Calculated properties

| compound | space group | theory | result |
|---|---|---|---|
| C8H16N4O5 | P21 | r2SCAN+rVV10 | number of 2p electrons per nitrogen atom in filled states 3.7; centre of gravity of the occupied N 2p states with respect to the top of the valence band -5.75 eV |
| W3Ni2N | P4132 | DFT (r2SCAN) | number of 5d electrons per tungsten atom in filled states 4.8; occupied W 5d band center relative to the Fermi level -3.33 eV; number of 3d electrons per nickel atom in filled states 8.8; occupied Ni 3d band center relative to the Fermi level -2.05 eV; number of 2p electrons per nitrogen atom in filled states 4.0; occupied N 2p band center relative to the Fermi level -7.32 eV |
| nickel thioindate | Imma | DFT (r2SCAN) | number of 3d electrons per nickel atom in filled states 8.5; centre of gravity of the occupied Ni 3d states with respect to the top of the valence band -2.22 eV; number of 5s electrons per indium atom in filled states 0.9; centre of gravity of the occupied In 5s states with respect to the top of the valence band -6.50 eV; number of 5p electrons per indium atom in filled states 1.5; number of 3p electrons per sulfur atom in filled states 4.7 |
| CaHfGeO5 | C2/c | DFT (r2SCAN) | number of 5d electrons per hafnium atom in filled states 1.7; centre of gravity of the occupied Hf 5d states with respect to the top of the valence band -2.89 eV; number of 4s electrons per germanium atom in filled states 0.5; centre of gravity of the occupied Ge 4s states with respect to the top of the valence band -6.79 eV; number of 4p electrons per germanium atom in filled states 1.0; centre of gravity of the occupied Ge 4p states with respect to the top of the valence band -3.96 eV |
| YIrSi | P4/nmm | DFT (r2SCAN) | number of 4d electrons per yttrium atom in filled states 2.2; occupied Y 4d band center relative to the Fermi level -2.30 eV; number of 5d electrons per iridium atom in filled states 8.0; occupied Ir 5d band center relative to the Fermi level -3.64 eV; number of 3p electrons per silicon atom in filled states 2.9; occupied Si 3p band center relative to the Fermi level -3.78 eV |
| Tl2Cu3(SeO3)6 | P-1 | r2SCAN+U | number of 6s electrons per thallium atom in filled states 0.8; centre of gravity of the occupied Tl 6s states with respect to the top of the valence band -5.32 eV; number of 6p electrons per thallium atom in filled states 0.8; centre of gravity of the occupied Tl 6p states with respect to the top of the valence band -3.58 eV; number of 3d electrons per copper atom in filled states 9.2; centre of gravity of the occupied Cu 3d states with respect to the top of the valence band -3.22 eV |
| zinc diarsenide | P43212 | DFT (r2SCAN) | number of 3d electrons per zinc atom in filled states 10; centre of gravity of the occupied Zn 3d states with respect to the top of the valence band -6.78 eV; number of 4s electrons per arsenic atom in filled states 1.7; centre of gravity of the occupied As 4s states with respect to the top of the valence band -10.79 eV; number of 4p electrons per arsenic atom in filled states 3.8; centre of gravity of the occupied As 4p states with respect to the top of the valence band -2.95 eV |
| ordered Sr2Ge0.5Si0.5 | R-3m | DFT (r2SCAN) | number of 4s electrons per germanium atom in filled states 1.7; centre of gravity of the occupied Ge 4s states with respect to the top of the valence band -6.94 eV; number of 4p electrons per germanium atom in filled states 4.5; centre of gravity of the occupied Ge 4p states with respect to the top of the valence band -0.63 eV; number of 3p electrons per silicon atom in filled states 4.5; centre of gravity of the occupied Si 3p states with respect to the top of the valence band -0.66 eV |
| Na4CaP6O18 | C2/c | DFT (r2SCAN) | number of 3p electrons per phosphorus atom in filled states 1.2; centre of gravity of the occupied P 3p states with respect to the top of the valence band -5.28 eV; number of 2p electrons per oxygen atom in filled states 5.0; centre of gravity of the occupied O 2p states with respect to the top of the valence band -2.51 eV |
| CrGeWO6 | P42nm | r2SCAN+U | number of 5d electrons per tungsten atom in filled states 3.2; centre of gravity of the occupied W 5d states with respect to the top of the valence band -4.35 eV; number of 2p electrons per oxygen atom in filled states 5.0; centre of gravity of the occupied O 2p states with respect to the top of the valence band -3.93 eV |
| Rb2PaI2Br4 | I4/mmm | r2SCAN+rVV10 | number of 4p electrons per rubidium atom in filled states 6.0; centre of gravity of the occupied Rb 4p states with respect to the top of the valence band -11.82 eV; number of 6d electrons per protactinium atom in filled states 2.4; number of 5f electrons per protactinium atom in filled states 1.9; centre of gravity of the occupied Pa 5f states with respect to the top of the valence band -1.22 eV; number of 5p electrons per iodine atom in filled states 5.3 |
| LaY3B24 | Pmmm | DFT (r2SCAN) | number of 5d electrons per lanthanum atom in filled states 1.6; occupied La 5d band center relative to the Fermi level -5.08 eV; number of 4f electrons per lanthanum atom in filled states 0.3; occupied La 4f band center relative to the Fermi level -2.57 eV; number of 4d electrons per yttrium atom in filled states 1.6; occupied Y 4d band center relative to the Fermi level -4.51 eV |
| Tl2Ba4O6(CO3) | Cm | DFT (r2SCAN) | number of 2p electrons per carbon atom in filled states 1.4; centre of gravity of the occupied C 2p states with respect to the top of the valence band -6.52 eV; number of 2p electrons per oxygen atom in filled states 5.1; centre of gravity of the occupied O 2p states with respect to the top of the valence band -2.09 eV |
| Mo2Fe3B2 | Cmmm | DFT (r2SCAN) | number of 4d electrons per molybdenum atom in filled states 5.3; occupied Mo 4d band center relative to the Fermi level -3.48 eV; number of 3d electrons per iron atom in filled states 6.7; occupied Fe 3d band center relative to the Fermi level -2.69 eV; number of 2p electrons per boron atom in filled states 2.5; occupied B 2p band center relative to the Fermi level -5.37 eV |
| Pu2P3N7 | P21212 | DFT (r2SCAN) | number of 6d electrons per plutonium atom in filled states 1.3; centre of gravity of the occupied Pu 6d states with respect to the top of the valence band -4.93 eV; number of 5f electrons per plutonium atom in filled states 5.3; centre of gravity of the occupied Pu 5f states with respect to the top of the valence band -0.73 eV; number of 3p electrons per phosphorus atom in filled states 1.3; centre of gravity of the occupied P 3p states with respect to the top of the valence band -8.04 eV |
| NdCo2P2 | I4/mmm | DFT (r2SCAN) | number of 5d electrons per neodymium atom in filled states 2.4; number of 3d electrons per cobalt atom in filled states 7.9; occupied Co 3d band center relative to the Fermi level -2.35 eV; number of 3p electrons per phosphorus atom in filled states 3.6; occupied P 3p band center relative to the Fermi level -4.87 eV |
| Ba2Sr3Bi3 | P63/mcm | r2SCAN+rVV10 | number of 5p electrons per barium atom in filled states 6.0; occupied Ba 5p band center relative to the Fermi level -14.53 eV; number of 6s electrons per bismuth atom in filled states 1.8; occupied Bi 6s band center relative to the Fermi level -10.62 eV; number of 6p electrons per bismuth atom in filled states 4.9; occupied Bi 6p band center relative to the Fermi level -2.12 eV |
| C9H23N3Si | P-1 | r2SCAN+rVV10 | number of 2p electrons per carbon atom in filled states 3.2; centre of gravity of the occupied C 2p states with respect to the top of the valence band -5.15 eV |
| HfCrIn5 | P4/mmm | DFT (r2SCAN) | number of 5p electrons per indium atom in filled states 2.1; occupied In 5p band center relative to the Fermi level -3.65 eV |
| iron monostannide | C2/m | DFT (r2SCAN) | number of 3d electrons per iron atom in filled states 6.8; occupied Fe 3d band center relative to the Fermi level -2.82 eV; number of 5s electrons per tin atom in filled states 1.5; occupied Sn 5s band center relative to the Fermi level -7.97 eV; number of 5p electrons per tin atom in filled states 2.9; occupied Sn 5p band center relative to the Fermi level -3.75 eV |
| La3Mg3PdIn2 | P-62m | DFT (r2SCAN) | number of 5d electrons per lanthanum atom in filled states 2.3; occupied La 5d band center relative to the Fermi level -1.39 eV; number of 4f electrons per lanthanum atom in filled states 0.1; occupied La 4f band center relative to the Fermi level -1.08 eV; number of 4d electrons per palladium atom in filled states 9.4; occupied Pd 4d band center relative to the Fermi level -3.05 eV |
| La2TiPt4Si3 | P-4m2 | DFT (r2SCAN) | number of 5d electrons per lanthanum atom in filled states 2.3; occupied La 5d band center relative to the Fermi level -2.72 eV; number of 4f electrons per lanthanum atom in filled states 0.2; occupied La 4f band center relative to the Fermi level -2.26 eV; number of 3d electrons per titanium atom in filled states 2.9; occupied Ti 3d band center relative to the Fermi level -2.06 eV |
| Y2Ni3PtAs4 | P-4m2 | DFT (r2SCAN) | number of 4d electrons per yttrium atom in filled states 2.2; occupied Y 4d band center relative to the Fermi level -3.34 eV; number of 3d electrons per nickel atom in filled states 8.9; occupied Ni 3d band center relative to the Fermi level -2.38 eV; number of 5d electrons per platinum atom in filled states 8.9; occupied Pt 5d band center relative to the Fermi level -4.13 eV |
| TaMnB | Pmma | DFT (r2SCAN) | number of 5d electrons per tantalum atom in filled states 3.9; occupied Ta 5d band center relative to the Fermi level -3.23 eV; number of 3d electrons per manganese atom in filled states 5.9; occupied Mn 3d band center relative to the Fermi level -1.99 eV; number of 2p electrons per boron atom in filled states 2.7; occupied B 2p band center relative to the Fermi level -4.01 eV |
| Mn5V(PO4)6 | P1 | r2SCAN+U | number of 2p electrons per oxygen atom in filled states 5.0; centre of gravity of the occupied O 2p states with respect to the top of the valence band -3.74 eV |
| LaPd2Zn2 | C2/m | DFT (r2SCAN) | number of 5d electrons per lanthanum atom in filled states 2.3; occupied La 5d band center relative to the Fermi level -2.60 eV; number of 4f electrons per lanthanum atom in filled states 0.2; occupied La 4f band center relative to the Fermi level -2.08 eV; number of 4d electrons per palladium atom in filled states 9.4; occupied Pd 4d band center relative to the Fermi level -3.22 eV |
| FeCo3Al2 | P4/mmm | DFT (r2SCAN) | number of 3d electrons per iron atom in filled states 6.6; occupied Fe 3d band center relative to the Fermi level -3.35 eV; number of 3d electrons per cobalt atom in filled states 8.0; occupied Co 3d band center relative to the Fermi level -2.15 eV; number of 3p electrons per aluminum atom in filled states 2.4; occupied Al 3p band center relative to the Fermi level -4.27 eV |
| C16H17NO2 | P-1 | r2SCAN+rVV10 | number of 2p electrons per carbon atom in filled states 2.8; centre of gravity of the occupied C 2p states with respect to the top of the valence band -4.67 eV; number of 1s electrons per hydrogen atom in filled states 0.7; centre of gravity of the occupied H 1s states with respect to the top of the valence band -4.86 eV; number of 2p electrons per oxygen atom in filled states 4.6; centre of gravity of the occupied O 2p states with respect to the top of the valence band -3.22 eV |
| lanthanum titanium trioxide | R-3c | r2SCAN+U | number of 5d electrons per lanthanum atom in filled states 1.2; centre of gravity of the occupied La 5d states with respect to the top of the valence band -5.30 eV; number of 4f electrons per lanthanum atom in filled states 0.2; centre of gravity of the occupied La 4f states with respect to the top of the valence band -4.19 eV; number of 3d electrons per titanium atom in filled states 2.1; centre of gravity of the occupied Ti 3d states with respect to the top of the valence band -3.61 eV |
| Ag3Br3F | Cmcm | r2SCAN+rVV10 | number of 4d electrons per silver atom in filled states 9.8; occupied Ag 4d band center relative to the Fermi level -2.72 eV; number of 4p electrons per bromine atom in filled states 5.4; occupied Br 4p band center relative to the Fermi level -2.87 eV; number of 2p electrons per fluorine atom in filled states 5.7; occupied F 2p band center relative to the Fermi level -3.59 eV |
| Y3Zn2In2 | C2/m | DFT (r2SCAN) | number of 4d electrons per yttrium atom in filled states 2.1; occupied Y 4d band center relative to the Fermi level -1.66 eV; number of 3d electrons per zinc atom in filled states 9.9; occupied Zn 3d band center relative to the Fermi level -7.28 eV; number of 5s electrons per indium atom in filled states 1.2; occupied In 5s band center relative to the Fermi level -5.63 eV |
| Rb3Dy3TeS8 | R-3m | r2SCAN+rVV10 | number of 3p electrons per sulfur atom in filled states 4.8; centre of gravity of the occupied S 3p states with respect to the top of the valence band -1.79 eV |